{"compound": "monoclinic HfO2", "space_group": "P21/c", "system": "N on O's site next to a vacancy of O, charge +3, at a 3-fold site of O, C1 symmetry", "method": "PBEsol at r2SCAN's lattice", "N-O bond distance at the defect site [Å]": 1.502}
{"compound": "α-quartz SiO2", "space_group": "P3221", "system": "Mg on Si's site next to N on O's site, charge +1, C1 symmetry", "method": "PBEsol at r2SCAN's lattice", "N-O bond distance at the defect site [Å]": 1.270}